Calculated properties

Formula & Space group & Case & Theory & Remark & Result \\
\hline
CaAgBi & P$\bar{6}$m2 & - & DFT (LDA) & - & density of states within about 0.2 eV of the Fermi level 0.236 states/eV per atom \\
W$_4$Mo$_3$ & R$\bar{3}$m & - & DFT (LDA) & - & density of states within about 0.2 eV of the Fermi level 0.530 states/eV per atom \\
Pt$_2$CuAl$_4$ & C2/m & lattice fixed to that of Ni$_2$CuAl$_4$ & rev-vdW-DF2 & - & density of states within about 0.2 eV of the Fermi level 0.277 states/eV per atom \\
Gd$_2$Pt$_5$Si$_2$ & P4/mmm & - & PBEsol+SOC & - & density of states within about 0.2 eV of the Fermi level 0.461 states/eV per atom; largest spin moment on one atom 6.753 μB; largest orbital moment on one atom, in size 0.065 μB \\
BaZn$_2$Bi$_2$ & I4/mmm & uniaxial strain ε = +1% along [110] & WC & - & density of states within about 0.2 eV of the Fermi level 0.269 states/eV per atom \\
Sc$_3$Au$_2$Al$_4$ & C2/m & - & r2SCAN+SOC & - & density of states within about 0.2 eV of the Fermi level 0.560 states/eV per atom \\
MgInSnSb & P4mm & - & WC & doubtful & density of states within about 0.2 eV of the Fermi level 0.410 states/eV per atom; mean Fermi velocity 9.323 10⁵ m/s \\
GaBiO & R$\bar{3}$m & - & DFT-PBEsol & - & density of states within about 0.2 eV of the Fermi level 0.284 states/eV per atom \\
W$_5$Al & C2/m & - & DFT-HSE06 & - & density of states within about 0.2 eV of the Fermi level 0.413 states/eV per atom; shear modulus (Hill average) 139.1 GPa; Young's modulus (Hill average) 357.2 GPa; Poisson's ratio (Hill average) 0.284; longitudinal speed of sound in a polycrystal 5.250 km/s; transverse speed of sound in a polycrystal 2.882 km/s \\
Zr$_5$TaGe$_4$ & P4/m & +2% (001) biaxial strain, out-of-plane dimension fixed & GAM & doubtful: the k-mesh, or the interpolation on it, may be too coarse & density of states within about 0.2 eV of the Fermi level 0.597 states/eV per atom \\
NiCu$_3$Ru$_5$ & Imm2 & +0.5% biaxial strain parallel to (001) & DFT-PBEsol & - & density of states within about 0.2 eV of the Fermi level 0.953 states/eV per atom; energy relative to the unstrained cell 0.850 meV/atom; mean in-plane stress, positive in tension 2.274 GPa \\
S & I4/mmm & at p = 3 GPa & r2SCAN+D3(BJ) & - & density of states within about 0.2 eV of the Fermi level 0.290 states/eV per atom; mean Fermi velocity 9.758 10⁵ m/s \\
epsilon-TaN & P$\bar{6}$2m & uniaxial strain ε = +3% along [1$\bar{1}$00] & DFT (LDA) & doubtful: the average over energy may be far from the value at the Fermi level itself, and can even change the other way & density of states within about 0.2 eV of the Fermi level 0.112 states/eV per atom \\
PdCo$_2$PtSn$_2$ & P3m1 & - & PBEsol+SOC & - & density of states within about 0.2 eV of the Fermi level 0.791 states/eV per atom; largest spin moment on one atom 1.236 μB; largest orbital moment on one atom, in size 0.079 μB \\
Cu$_2$Ag & I4/mmm & - & DFT-PBEsol & - & density of states within about 0.2 eV of the Fermi level 0.287 states/eV per atom; mean Fermi velocity 10.22 10⁵ m/s; energy relative to the P63/mmc structure -106.5 meV/atom \\
anti-CdI2-type Ti$_2$O & - & uniaxial strain ε = -0.5% along [0001] & revTPSS & - & density of states within about 0.2 eV of the Fermi level 0.343 states/eV per atom; mean Fermi velocity 4.016 10⁵ m/s \\
Au$_5$Cu$_3$ & P4/mmm & - & optB88-vdW & - & density of states within about 0.2 eV of the Fermi level 0.288 states/eV per atom \\
V$_3$Mo$_3$Si$_2$ & R32 & +5.4% shear deformation between [1$\bar{1}$00] and [0001] & DFT-HSE06 & - & density of states within about 0.2 eV of the Fermi level 0.280 states/eV per atom; energy relative to the unstrained cell 18.52 meV/atom; shear stress 8.138 GPa \\
ScTa$_5$ & Cmmm & at p = 1 GPa & DFT-HSE06 & - & density of states within about 0.2 eV of the Fermi level 0.997 states/eV per atom \\
Nb$_5$W$_4$ & I4/mmm & -1.5% biaxial strain parallel to (001) & DFT-r2SCAN & - & density of states within about 0.2 eV of the Fermi level 0.750 states/eV per atom; energy relative to the unstrained cell 9.272 meV/atom; mean in-plane stress, positive in tension -5.512 GPa \\
Ni$_2$Cu$_3$ & Immm & +1% biaxial strain parallel to (100) & DFT-r2SCAN & - & density of states within about 0.2 eV of the Fermi level 0.885 states/eV per atom; largest spin moment on one atom 0.476 μB \\
CaCuBi & P4/nmm & - & LAK & - & density of states within about 0.2 eV of the Fermi level 0.105 states/eV per atom \\
Co$_8$Pt & I4/mmm & uniaxial strain ε = +0.5% along [110] & DFT-PBEsol & - & density of states within about 0.2 eV of the Fermi level 1.082 states/eV per atom; spin polarisation near the Fermi level -66.31 %; largest spin moment on one atom 1.661 μB; energy relative to the unstrained cell 0.157 meV/atom; uniaxial stress, positive in tension 0.951 GPa \\
MgRh4CoGa2 & P4/mmm & +2.4% shear strain between [001] and [110] & DFT (LDA) & - & density of states within about 0.2 eV of the Fermi level 0.807 states/eV per atom; spin polarisation near the Fermi level -53.73 %; largest spin moment on one atom 1.923 μB; energy relative to the unstrained cell 2.845 meV/atom; shear stress 2.920 GPa \\
Co$_3$Ni$_2$Cu & P4mm & - & DFT-PBEsol & - & density of states within about 0.2 eV of the Fermi level 1.027 states/eV per atom; spin polarisation near the Fermi level -67.56 %; largest spin moment on one atom 1.614 μB \\
AgCu$_4$CoSn$_2$ & Pmm2 & +2% biaxial strain parallel to (010) & optPBE-vdW & doubtful & density of states within about 0.2 eV of the Fermi level 0.588 states/eV per atom; spin polarisation near the Fermi level -36.54 %; largest spin moment on one atom 0.869 μB; energy relative to the unstrained cell 5.479 meV/atom \\
Pt$_3$Tl$_2$SeS & R3m & - & DFT (LDA) & - & density of states within about 0.2 eV of the Fermi level 0.636 states/eV per atom \\
Ba$_2$AgPd$_3$Zn$_4$ & C222 & - & HSE12s & - & density of states within about 0.2 eV of the Fermi level 0.420 states/eV per atom \\
Zr$_6$RuTeSe & P$\bar{6}$ & - & vdW-DF-cx & - & density of states within about 0.2 eV of the Fermi level 0.812 states/eV per atom \\
TiPd & P4/mmm & - & DFT (LDA) & - & density of states within about 0.2 eV of the Fermi level 1.371 states/eV per atom; mean Fermi velocity 3.468 10⁵ m/s \\
RuI3 & P63/mcm & - & r2SCAN+D3(BJ) & - & density of states within about 0.2 eV of the Fermi level 0.966 states/eV per atom \\
γ-MnS & P6$_3$mc & at p = 4.5 GPa & WC & not the ground state & density of states within about 0.2 eV of the Fermi level 0.874 states/eV per atom; mean Fermi velocity 2.455 10⁵ m/s; spin polarisation near the Fermi level -36.48 % \\